| Formula | Space group | Theory | Remark | Alloy formation enthalpy from the Pm-3m parent compounds CsPbCl3 and CsPbI3 [meV/atom] |
|---|---|---|---|---|
| CsPbICl2 | P4/mmm, #123 | r²SCAN | doubtful: the cell and its end members may not have kept one structure | 15.42 |
| CsPbI2Cl | P4/mmm, #123 | PET-OMAD-S (machine-learned potential) | doubtful: the cell and its end members may not have kept one structure | 4.528 |